Within r2SCAN+rVV10, a top Ga atom (originally bonded to 5 F) carrying 3 HCOO (the surface has 3 F fewer) on amorphous GaF3 (1.39 nm² cell) (remark: one site of one small amorphous model) is found to have a Bader charge on Ga of 2.12 e, a combined Bader charge of the ligands of -1.92 e, a Ga atom outward displacement of 1.47 Å, a shortest bond distance from the Ga atom to the surface of 1.92 Å and a number of unbroken bonds between the Ga atom and the surface of 1.